Computed values

* InGaZnO4 in the amorphous state, O atom (bonded to 1 In, 1 Ga and 1 Zn; 3.72 Å from the defect) at an O vacancy holding two H (charge 0; as two H on metals; the missing O was bonded to 2 In, 1 Ga and 1 Zn; nearest metals Ga at 2.1 Å, In at 2.2 Å, Zn at 2.3 Å, In at 2.5 Å and Zn at 3.2 Å): r²SCAN (remark: such values missed their lab check; a learned potential made the glass) quadrupole coupling C_Q of ¹⁷O 5.20 MHz, field-gradient asymmetry η 0.29